We ran r2SCAN+rVV10 on the reaction O-H* + HfCp2Cl2 → O-Hf(C5H5)2Cl* + HCl (HfCp2Cl2 = dichlorobis(cyclopentadienyl)hafnium) on O-covered TiN(111) (1 ML O in the sites the next N layer would occupy), 1/3 of the O carrying H (lateral cell area: 0.93 nm²) (remark: not checked against measurements) and found that its reaction energy (from the separated reactants to the adsorbed products) is 0.14 eV, its reaction energy (from the separated reactants to the separated products) is 0.60 eV and its desorption energy of the gaseous product is 0.46 eV. When the breaking of the silicon-silicon bond in SiH(SiH₃)(OH)-SiH₃ (a molecular model of silicon) by the OH⁻ ion in water (3 additional explicit water molecules, 1 M etchant, associative mechanism) is calculated with PBE0-D3(BJ)/SMD//B3LYP-D4 (remark: this method missed its lab check), the Gibbs energy of the product complex relative to the separated reactants (25 °C) is -81.3 kJ/mol. We ran HSE on an interstitial copper atom in baddeleyite-type HfO₂ (charge state +2, total spin 1/2, approximate point group Ci (-1)) and found that its net spin on all the Cu atoms is 0.64 electrons, its net spin on all the Hf atoms is -0.01 electrons and its net spin on all the O atoms is 0.37 electrons. When the reaction O-H* + BCl3 → O-BCl2* + HCl (first ligand exchange) on hydroxylated α-Al₂O₃(0001) with 15.3 bridging OH/nm² (1.37 nm² slab cell) is calculated with HSE06-D3(BJ)//r2SCAN+rVV10 (remark: r2SCAN+rVV10 missed its lab check on barriers), the activation barrier (from the adsorbed state) is 0.40 eV and the transition-state energy (relative to the separated reactants) is -1.25 eV. When a C atom (in C12H13Ru; bonded to 2 C and Ru, and to Ru of the surface) of reacted (benzene)(1,3-cyclohexadiene)ruthenium (split into C12H13Ru (on Ru) and H (on Ru)) on Ru(0001) (clean surface) (adsorbed at a surface density of 0.99 × 10¹⁴ per cm²) is calculated with r2SCAN+rVV10 (remark: other products may be lower), the bond length C-C is 1.44 Å, the bond length C-Ru is 2.20 Å, the bond length C-Ru (to the surface) is 2.06 Å and the height above the adsorbate-free surface's top heavy atom is 2.0 Å. We ran harmonic transition-state theory on RPBE//rev-vdW-DF2 on the reaction CH3C(O)CHC(CH2)O* → CH2C(O)CHC(CH2)O* + H* on Rh(111) and found that its log10 of the forward rate constant in s⁻¹ (200 °C) is 7.9, its log10 of the forward rate constant in s⁻¹ (300 °C) is 8.7, its log10 of the forward rate constant in s⁻¹ (400 °C) is 9.2 and its log10 of the backward rate constant in s⁻¹ (300 °C, per site at unit coverages) is 7.9. When the hcp Ru(0001)/TaC(001)/hcp Ru(0001) sandwich with 4 atomic layers of rock-salt TaC (written from the bottom layer up, lattice-matched with 5:3:5 surface cells, strains up to 2.5%, close-packed rows misoriented by 14° at the lower interface and 14° at the upper) is calculated with PBEsol + Landauer transport (remark: the same calculation in r2SCAN missed its lab check on sharp joins of pure metals; an idealized interface; a lower structure may exist), the specific resistance is 1.73 fΩ m², the mean electron reflection probability is 74.7 % and the Landauer conductance per area is 0.4312 ×10¹⁵ S/m². When a surface Cu atom (bonded to 9 Cu, and to O of the adsorbate; level with the adsorbate-free surface's top heavy atom; one of 5 alike) beside reacted H2O2 (split into 2 × OH (on Cu)) on Cu(111) (clean surface) (adsorbed at a surface density of 1.14 × 10¹⁴ per cm²) is calculated with PBEsol ΔSCF on r2SCAN+rVV10 geometries (remark: other products may be lower), the core-level Cu 2p3/2 binding energy (from the Fermi level, calibrated to one measured line) is 932.42 eV and the core-level Cu 2p3/2 binding-energy shift (relative to the substrate's own line) is -0.39 eV. When the adsorbed product of the step NH3 → NH2* + H* (NH3 dissociates at a bond to H) on Ir(111) (clean surface) (adsorbed at a surface density of 0.98 × 10¹⁴ per cm²) is calculated with r2SCAN on r2SCAN+rVV10 geometries (remark: the product may have lower forms), the work function with the adsorbate is 4.98 eV. We ran HSE06-D3(BJ)//r2SCAN+rVV10 on the etch step (*Si)CF3 → *SiF + CF2(g) (CF2 leaving; once the site has reacted with 2 F2; C in place of the reacting Si atom) on (2×1)-reconstructed Si(100) surface with each dimer atom capped by a single F (periodic slab with a lateral area of 1.18 nm²) (remark: r2SCAN+rVV10 missed its lab check on desorption; may include the relief of strain in an etched pit; other bonds change too) and found that its reaction energy (to the separated products) is 1.25 eV and its desorption energy of the gaseous product is 0.26 eV. We ran PBE0-D3(BJ)//ωB97X-D3(BJ) on gaseous Cu(OEt) (name: ethoxocopper) (remark: not checked against measurements) and found that its vertical ionization energy is 8.23 eV, its adiabatic ionization energy is 8.05 eV, its vertical electron affinity is 1.00 eV, its adiabatic electron affinity is 1.10 eV and its anion vertical detachment energy is 1.21 eV. When the reaction Rh(C2H4)Cl2* → RhCl2* + C2H4* on Al/Rh-terminated RhAl(110) is calculated with r2SCAN+rVV10//rev-vdW-DF2 (remark: the same calculation in rev-vdW-DF2 missed its lab check; DFT didn't follow the whole path), the activation barrier from the adsorbed reactant is 0.59 eV. We ran HSE on oxygen interstitial close to the amorphous SiO₂/amorphous InGaZnO₄ interface (0.4 Å into the amorphous InGaZnO4 from interface 2, bonded to 1 O + 1 Si at charge +1, bonded to 1 Si + 1 Zn at charge -2, Fermi level at the VBM of amorphous InGaZnO4, against O2 molecules) (remark: one site in one model; the defect moves or rebonds away from this site; not converged with the cell's size; not checked against measurements) and found that its formation energy (charge -2) is 4.69 eV. We ran harmonic transition-state theory on optB88-vdW//rev-vdW-DF2 on the reaction (EtCp)* → cyclo[C(CHCH3)CHCHCHCH]* + H* on Si-terminated NiSi2(111) (remark: the same calculation in rev-vdW-DF2 missed its lab check on barriers) and found that its log10 of the forward rate constant in s⁻¹ (200 °C) is 5.1, its log10 of the forward rate constant in s⁻¹ (300 °C) is 6.3, its log10 of the forward rate constant in s⁻¹ (400 °C) is 7.2 and its log10 of the backward rate constant in s⁻¹ (300 °C, per site at unit coverages) is 3.5. We ran r2SCAN+rVV10 on Y-doped wurtzite Al₀.₇₅Sc₀.₂₅N with Y on 8.33% of cation sites ((0001) film, in-plane biaxial strain 0%, a single quasi-random Al₃₂Sc₁₂Y₄N₄₈ configuration) (remark: not checked against measurements) and found that its static permittivity perpendicular to c (at fixed strain) is 9.71 and its static permittivity along c (at fixed strain) is 13.29. We ran PBE0-D3(BJ)//ωB97X-D3(BJ) on the gas-phase reaction CuI + N₂H₄ → Cu(NH₂NH) + HI (remark: the same calculation in ωB97M-V missed its lab check on transition metals' reaction enthalpies) and found that its reaction enthalpy at 298 K is 184.4 kJ/mol.